Crystal, Symmetry, Case, Functional, Remark, Result
α-cristobalite SiO2(101) with 4.9 single silanols per nm², -, "O atom (in C2H7O2Si; bonded to H and O; accepting an H bond from O, donating an H bond to O) of the adsorbed product of the step O-SiMe2(NMe2)* + H2O2 → O-SiMe2(OOH)* + HNMe2 (earlier: SiMe2(NMe2)2 binds at O-H and loses NMe2 as HNMe2), coverage 0.61 per nm²", r2SCAN ΔSCF on r2SCAN+rVV10 geometries, "not checked against measurements; the product may have lower forms; less sure, as electrons probably drifted into a level that the hole pulls down", core-level O 1s binding-energy shift (relative to O bonded to H and O in gaseous H2O2) -1.59 eV; final-state (screening) part of the O 1s shift (relative to O bonded to H and O in gaseous H2O2) -1.90 eV
wurtzite GaN, P63mc, "Ge on Ga's site next to interstitial H, charge 0, Cs symmetry, local vibrational mode: the 3rd highest of 3", r2SCAN, -, harmonic wavenumber 1272 cm-1; harmonic wavenumber (D in place of the defect's H) 936 cm-1
"aqueous conversion of [WO2(C4H3O6)(OH)(H2O)]²⁻ (distorted octahedral, singlet, ligand bound by 1 alcohol O and 1 carboxyl O, protonated at alcohol O) to [WO2(C4H3O6)(OH)]²⁻ (octahedral, singlet, ligand bound by 1 alcohol O and 2 carboxyl O, protonated at alcohol O)", -, "balanced by liquid water; ligand, in any protonation state: L-tartrate", r2SCAN-D4/SMD//B3LYP-D4 with no outer waters, not checked against measurements, standard Gibbs energy change at 25 °C -10.7 kJ/mol
clean Si(100)-p(2×2) with buckled dimers, -, "Cl atom (bonded to Si, and to Si of the surface) of intact adsorbed SiMe2Cl2, adsorbed at an areal density of 0.85/nm²", r2SCAN on r2SCAN+rVV10 geometries, "at best metastable, as a reacted form is lower", "Bader charge of Cl (ground state) -0.75 e; Bader charge of Cl (with the core hole, counting its charge) -0.07 e; adsorbate's gain of Bader electrons with the core hole (which overstates the charge transfer) 0.18"
gaseous MoCpMe(CO)3, -, name: tricarbonyl(cyclopentadienyl)(methyl)molybdenum, ωB97M-V//ωB97X-D3(BJ), not checked against measurements, vertical ionization energy 7.65 eV; adiabatic ionization energy 7.21 eV; adiabatic electron affinity (the anion is rearranged) 0.76 eV
Si–O bond-breaking reaction of the HF₂⁻ anion with the gallium silicate cluster Si(OH)₃-OGa(OH)₂(H₂O) in water, -, "with 3 extra explicit water molecules and 1 M etchant, via an associative route", ωB97M-V/C-PCM//B3LYP-D4, "this method missed its lab check; in ωB97M-V/SMD it lies below a neighboring minimum, so is no barrier from that side; includes the metal's uptake of water; the metal may hold too few waters; forms with a further bridge, which can be much lower, were left out", "Gibbs energy of the first transition state relative to the separated reactants (Si-F forms, 25 °C) 19.9 kJ/mol"
substitutional As on the Si site at the coherent C54 TiSi₂(001)/O-terminated α-quartz SiO₂(0001) interface, -, "a single solute atom per 0.59 nm², 1:1 in-plane cell ratio, misoriented by 0.1°, SiO₂ strained -2.9%/-3.4%, shortest axis taken as a and longest as c", r2SCAN, "not checked against measurements; an idealized interface, with no sites tried inside the SiO2", segregation energy from a substitutional site in bulk TiSi2 (negative if bound) (most stable site) -0.48 eV
rock salt GaN with Y on 8.33% of the cation sites, -, "stress-free, one quasi-random Ga44Y4N48 cell", HSE06 on r2SCAN+rVV10 geometries, the same calculation in r2SCAN+rVV10 missed its lab check, energy relative to the wurtzite phase 811.0 meV per formula unit
amorphous In-Zn oxide (In:Zn = 5:1), -, "H atom (neighbours In at 1.93 Å (which has 4 O), In at 2.33 Å (5 O); nearest O at 2.63 and 2.73 Å) at interstitial H (charge -1; as H on metal; nearest metals In at 1.9 Å, In at 2.3 Å, Zn at 2.6 Å, Zn at 2.9 Å and In at 3.2 Å)", r2SCAN, "such values missed their lab check, which had only other elements; a learned potential made the glass; usually not the lowest form at this charge", quadrupole coupling C_Q of ²H 0.027 MHz; field-gradient asymmetry η 0.50
the gas-phase dissociation MoCl4(OMe) → MoCl4 + OCH3, -, -, PBE0-D3(BJ)//ωB97X-D3(BJ), not checked against measurements, bond dissociation energy at 0 K 2.11 eV
clean RuAl(110) surface, -, "surface Ru atom (bonded to 6 Al and 4 Ru, and to Br of the adsorbate; 0.1 Å above the adsorbate-free surface's top heavy atom; one of 2 alike) beside adsorbed atomic Br, adsorbed at an areal density of 1.00/nm²", PBEsol ΔSCF on r2SCAN+rVV10 geometries, "its lab check passed, but had no case like this", core-level Ru 3d5/2 binding-energy shift (relative to the substrate's own line) 0.07 eV
amorphous In-Ga-Zn oxide (In:Ga:Zn = 2:2:1), -, "O atom (of a hydroxyl; neighbours Zn at 1.99 Å (which has 4 O), In at 2.16 Å (6 O), In at 2.51 Å (6 O); H at 0.971 Å; 0.97 Å from the defect) at interstitial H (charge +1; as a hydroxyl; nearest metals Zn at 2.3 Å, In at 2.5 Å, Zn at 2.6 Å, In at 2.6 Å and In at 2.8 Å), 1 eV broadening, energy scale calibrated to ZnO's measured peak", LAK with a full core hole on r2SCAN geometries, not checked against measurements; a learned potential made the glass, peak cross-section of the O K-edge absorption (1st of 2 peaks) 1.56 Mb; peak cross-section of the O K-edge absorption (2nd of 2 peaks) 0.81 Mb
a free-standing (011) film of 8 cation layers cut from polar orthorhombic (Pca21) ZrO2, -, "polar axis c, with 3 HF taken up on each face per 38 Å² cell", r2SCAN+rVV10, not checked against measurements, change from the bulk in the spacing between cation layers 1 and 2 (counted from the polarization's positive face) -6.6 %; change from the bulk in the spacing between cation layers 2 and 3 (counted from the polarization's positive face) 2.3 %; change from the bulk in the spacing between cation layers 3 and 4 (counted from the polarization's positive face) 0.6 %; change from the bulk in the spacing between cation layers 4 and 5 (counted from the polarization's positive face) 1.5 %; change from the bulk in the spacing between cation layers 5 and 6 (counted from the polarization's positive face) -0.3 %; change from the bulk in the spacing between cation layers 6 and 7 (counted from the polarization's positive face) 0.9 %
w-Ga₀.₇₅Sc₀.₂₅N:B with B at 4.17% of cation sites, -, "σ = 0, Ga₃₄Sc₁₂B₂N₄₈ SQS (one configuration), lowest path found for P reversal of 48 f.u., no constraint on the path", r2SCAN+rVV10, -, volume per cation site (at the transition state) 23.81 Å³; c/a ratio (at the transition state) 1.578; calculated band gap (at the transition state) 2.62 eV
electron-impact fragmentation of Ga(NCO)₂ gas into the positive ion Ga(NCO)⁺ and the negative ion NCO⁻, -, -, B2GP-PLYP-D3(BJ)//ωB97X-D3(BJ), not checked against measurements, thermochemical threshold energy at 0 K 8.36 eV
the gas-phase reaction Hf(OtBu)4 → Hf(OtBu)3 + OtBu, -, -, PBE0-D3(BJ), -, Hf-O distance to the leaving ligand in the reactant 1.918 Å; total Wiberg-Mayer bond order to the leaving ligand 0.97; relaxed force constant of the bond that breaks 389 N/m; Bader charge on the leaving ligand in the reactant -0.67 e; electronic dissociation energy to unrelaxed fragments 517 kJ/mol